compound & system & functional & remark & result \\
\hline
clean ruthenium (0001) surface & ordered monolayer of the carboxylic acid C3H6O2 (R-COOH → RCOO* + ½ H2, R = ethyl) & BEEF-vdW on rev-vdW-DF2 geometries & not checked against measurements; a small difference, which magnifies errors & reaction energy per added molecule (on going from 3.97 to 4.54 per nm², negative if favourable) -1.3 eV; reaction energy per added molecule (on going from 4.54 to 5.29 per nm², negative if favourable) -0.6 eV \\
pristine Cu(111) & inhibitor layer of 1,3-dimethylimidazol-2-ylidene (bound by IMe → C5H7N2* + ½ H2), A = 1.48 nm² per cell & rev-vdW-DF2//r2SCAN+rVV10 & r2SCAN+rVV10 missed its lab check on layers' densities and losses & reaction energy per added molecule (from 0 to 0.7 per nm²) -0.97 eV; reaction energy per added molecule (from 0.7 to 1.3 per nm²) -0.89 eV; reaction energy per added molecule (from 1.3 to 2 per nm²) -0.80 eV; reaction energy per added molecule (from 2 to 2.7 per nm²) -0.70 eV; reaction energy per added molecule (from 2.7 to 3.4 per nm²) -0.24 eV; reaction energy per added molecule (from 3.4 to 4 per nm²) 0.03 eV \\
uncoated Cu$_{2}$O(111) substrate & ordered monolayer of the alcohol C10H5F17O (R-OH → RO* + H*, R = 1H,1H,2H,2H-perfluorodecyl, H* on a surface anion) & r2SCAN+rVV10 on rev-vdW-DF2 geometries & not checked against measurements; a non-stoichiometric surface may be more stable; a small difference, which magnifies errors; at one density or more, protons moved, so the layer isn't quite the equation's product; at one density or more, includes a rearrangement of the surface; at one density or more, the reference surface relaxed to a lower form & reaction energy per added molecule (on going from 1.61 to 2.15 per nm², negative if favourable) -1.8 eV \\
a-Al$_{2}$O$_{3}$ (7.2 OH/nm²) & inhibitor layer of butylphosphonic acid (bound by BuPO3H2 + OH* → PC4H10O3* + H2O), A = 1.11 nm² per cell & rev-vdW-DF2//r2SCAN+rVV10 & r2SCAN+rVV10 missed its lab check on layers' densities and losses; one patch of a glass that a learned potential made; the slab has a lower form & reaction energy per added molecule (from 5.4 to 6.3 per nm²) 3.86 eV \\
clean molybdenum (110) surface & ordered monolayer of the carboxylic acid C9H18O2 (R-COOH → RCOO* + ½ H2, R = octyl) & rev-vdW-DF2 & not checked against measurements; a small difference, which magnifies errors; at one density or more, a carboxylate has bent over, and binds through its carbon too & reaction energy per added molecule (on going from 3.58 to 4.09 per nm², negative if favourable) -2.4 eV; reaction energy per added molecule (on going from 4.09 to 4.77 per nm², negative if favourable) -2.8 eV \\
TiO$_{2}$(101) (anatase, clean surface) & ordered monolayer of the thiol C6H6S (R-SH → RS* + H*, R = phenyl, H* on a surface anion) & BEEF-vdW on rev-vdW-DF2 geometries & not checked against measurements; a small difference, which magnifies errors; at one density or more, protons moved, so the layer isn't quite the equation's product & reaction energy per added molecule (on going from 2.58 to 3.45 per nm², negative if favourable) 0.3 eV \\
a-SiO$_{2}$ (4.1 OH/nm²) & inhibitor layer of benzoic acid (bound by PhCOOH + OH* → C7H5O2* + H2O), A = 1.45 nm² per cell & optB88-vdW//r2SCAN+rVV10 & r2SCAN+rVV10 missed its lab check on layers' densities and losses; one patch of a glass that a learned potential made; the slab has a lower form & reaction energy per added molecule (from 0 to 0.7 per nm²) -0.54 eV; reaction energy per added molecule (from 0.7 to 1.4 per nm²) -0.26 eV; reaction energy per added molecule (from 1.4 to 2.1 per nm²) -0.03 eV; reaction energy per added molecule (from 2.1 to 2.8 per nm²) -0.17 eV; reaction energy per added molecule (from 2.8 to 3.4 per nm²) -0.09 eV; reaction energy per added molecule (from 3.4 to 4.1 per nm²) 0.33 eV \\
a-HfO$_{2}$ (6.7 OH/nm²) & inhibitor layer of ethanol (bound by EtOH + OH* → C2H5O* + H2O), A = 1.19 nm² per cell & ωB97M-V//r2SCAN+rVV10 & r2SCAN+rVV10 missed its lab check on layers' densities and losses; one patch of a glass that a learned potential made & reaction energy per added molecule (from 0 to 0.8 per nm²) -0.15 eV; reaction energy per added molecule (from 0.8 to 1.7 per nm²) -0.25 eV; reaction energy per added molecule (from 1.7 to 2.5 per nm²) -0.17 eV; reaction energy per added molecule (from 2.5 to 3.3 per nm²) -0.19 eV; reaction energy per added molecule (from 3.3 to 4.2 per nm²) -0.14 eV; reaction energy per added molecule (from 4.2 to 5 per nm²) -0.17 eV \\
clean tungsten (110) surface & ordered monolayer of the amine C4H11N (R-NH2 → RNH2*, R = butyl) & BEEF-vdW on rev-vdW-DF2 geometries & not checked against measurements; a small difference, which magnifies errors & reaction energy per added molecule (on going from 3.54 to 4.04 per nm², negative if favourable) -0.6 eV; reaction energy per added molecule (on going from 4.04 to 4.72 per nm², negative if favourable) -1.0 eV \\
a-Si$_{3}$N$_{4}$ with 4.3 NH$_{2}$/nm² and 4.3 NH/nm² & inhibitor layer of ethanol (bound by EtOH → C2H5O* + H*, opening a bond of the surface), A = 1.16 nm² per cell & r2SCAN+rVV10 & this method missed its lab check on layers' densities and losses; one more molecule would fit; one patch of a glass that a learned potential made; sensitive to the site; the slab has a lower form; this layer may not form & reaction energy per added molecule (from 0.9 to 1.7 per nm²) -1.45 eV; reaction energy per added molecule (from 1.7 to 2.6 per nm²) -0.95 eV \\
clean (100) surface of TiN & inhibitor layer of methanethiol (bound by MeSH → CH3S* + ½ H2), A = 1.78 nm² per cell & RPBE//r2SCAN+rVV10 & r2SCAN+rVV10 missed its lab check on layers' densities and losses; its electronic state is in doubt & reaction energy per added molecule (from 0 to 0.6 per nm²) -0.53 eV; reaction energy per added molecule (from 0.6 to 1.1 per nm²) -0.53 eV; reaction energy per added molecule (from 1.1 to 2.2 per nm²) -0.38 eV; reaction energy per added molecule (from 2.2 to 2.8 per nm²) -0.45 eV; reaction energy per added molecule (from 2.8 to 3.4 per nm²) -0.44 eV; reaction energy per added molecule (from 3.4 to 3.9 per nm²) -0.34 eV \\
bare WC(0001), ending in W & inhibitor layer of aniline (bound by aniline → C6H6N* + ½ H2), 0.88 nm² cell & optB88-vdW//r2SCAN+rVV10 & r2SCAN+rVV10 missed its lab check on layers' densities and losses; another form of the layer is likelier & reaction energy per added molecule (from 0 to 1.1 per nm²) -1.93 eV; reaction energy per added molecule (from 1.1 to 2.3 per nm²) -1.59 eV; reaction energy per added molecule (from 2.3 to 3.4 per nm²) -0.30 eV; reaction energy per added molecule (from 3.4 to 4.6 per nm²) 0.48 eV \\
pristine Pt(111) & inhibitor layer of butanal (bound by butanal → C4H7O* + ½ H2), A = 1.67 nm² per cell & optB88-vdW//r2SCAN+rVV10 & r2SCAN+rVV10 missed its lab check on layers' densities and losses & reaction energy per added molecule (from 0 to 0.6 per nm²) -1.22 eV; reaction energy per added molecule (from 0.6 to 1.2 per nm²) -1.22 eV; reaction energy per added molecule (from 1.2 to 1.8 per nm²) -1.26 eV; reaction energy per added molecule (from 1.8 to 2.4 per nm²) -1.25 eV; reaction energy per added molecule (from 2.4 to 3.6 per nm²) -1.37 eV; reaction energy per added molecule (from 3.6 to 4.2 per nm²) -1.38 eV \\
bare monoclinic WO3(001) & ordered monolayer of the thiol C11H24OS (R-SH → RS* + H*, R = 11-hydroxyundecyl, H* on a surface anion) & r2SCAN+rVV10 on rev-vdW-DF2 geometries & not checked against measurements; a small difference, which magnifies errors; at one density or more, protons moved, so the layer isn't quite the equation's product & reaction energy per added molecule (on going from 1.84 to 3.69 per nm², negative if favourable) -2.2 eV \\